DFT results

r2SCAN run on Co2IrAl4 (R-3m) finished: 3d-projected local density of states at the Fermi level per eV per cobalt atom = 1.12, 5d-projected local density of states at the Fermi level per eV per iridium atom = 0.46, 3p-projected local density of states at the Fermi level per eV per aluminum atom = 0.24
r2SCAN run on monoclinic Hf4Rh5Pt (C2/m, no. 12) finished: 5d-projected local density of states at the Fermi level per eV per hafnium atom = 0.28, 4d-projected local density of states at the Fermi level per eV per rhodium atom = 0.26, 5d-projected local density of states at the Fermi level per eV per platinum atom = 0.14
r2SCAN run on Pd2Ge (P4/nmm) finished: 4d-projected local density of states at the Fermi level per eV per palladium atom = 0.12, 4s-projected local density of states at the Fermi level per eV per germanium atom = 0.049, 4p-projected local density of states at the Fermi level per eV per germanium atom = 0.20
r2SCAN run on orthorhombic VRuB2 (Pmc2_1, no. 26) finished: 3d-projected local density of states at the Fermi level per eV per vanadium atom = 1.43, 4d-projected local density of states at the Fermi level per eV per ruthenium atom = 0.93, 2p-projected local density of states at the Fermi level per eV per boron atom = 0.12
r2SCAN run on orthorhombic Y2IrB10 (Pbam, no. 55) finished: 4d-projected local density of states at the Fermi level per eV per yttrium atom = 0.36, 5d-projected local density of states at the Fermi level per eV per iridium atom = 0.29, 2p-projected local density of states at the Fermi level per eV per boron atom = 0.079
r2SCAN run on tetragonal V2CrRh9 (P4/mmm, no. 123) finished: 3d-projected local density of states at the Fermi level per eV per vanadium atom = 0.77, 3d-projected local density of states at the Fermi level per eV per chromium atom = 1.36, 4d-projected local density of states at the Fermi level per eV per rhodium atom = 0.64
r2SCAN run on orthorhombic Ba2Mg5Ag4 (Fmmm, no. 69) finished: 5d-projected local density of states at the Fermi level per eV per barium atom = 0.81, 4d-projected local density of states at the Fermi level per eV per silver atom = 0.023
r²SCAN+rVV10 run on hexagonal EuAu3(CN)6·3H2O (P6_3/mcm, no. 193) finished: 1s-projected local density of states at the Fermi level per eV per hydrogen atom = 0.001